{"formula": "monoclinic C2GeSi3", "sg": "Cc, #9", "xc": "PET-OMat-S (machine-learned potential)", "θD^el [K]": 760.7}
{"formula": "AgSbS3", "sg": "C2/m", "xc": "PET-MAD-S 1.6 (machine-learned potential)", "θD^el [K]": 150.4}
{"formula": "TaNbN", "sg": "P3m1", "xc": "PBEsol", "θD^el [K]": 464.4}
{"formula": "Pd3Ru2PtSi3", "sg": "Amm2", "xc": "MACE-MPA-0 (machine-learned potential)", "θD^el [K]": 335.4}
{"formula": "tetragonal Ge2SiSn", "sg": "P-4m2, #115", "xc": "r2SCAN", "θD^el [K]": 350.4}
{"formula": "orthorhombic InN3ScY", "sg": "Imm2, #44", "xc": "r²SCAN+D3(BJ)-ATM", "θD^el [K]": 598.5}
{"formula": "cubic AsLa4N3", "sg": "Pm-3m, #221", "xc": "MACE-MPA-0 (machine-learned potential)", "θD^el [K]": 349.0}
{"formula": "monoclinic N3NbTaZr", "sg": "Cm, #8", "xc": "MACE-MPA-0 (machine-learned potential)", "θD^el [K]": 588.4}
{"formula": "cubic Ge4S3Te", "sg": "Pm-3m, #221", "xc": "MACE-MPA-0 (machine-learned potential)", "θD^el [K]": 314.6}
{"formula": "monoclinic La2NiO6Sn", "sg": "P21/c, #14", "xc": "PBE", "θD^el [K]": 402.9}
{"formula": "orthorhombic Al2As3In2P", "sg": "Pmm2, #25", "xc": "PET-OMat-S (machine-learned potential)", "θD^el [K]": 306.4}
{"formula": "orthorhombic BaO6SnSrTi", "sg": "Pmm2, #25", "xc": "rigid-ion Morse (force field)", "remark": "doubtful", "θD^el [K]": 538.2}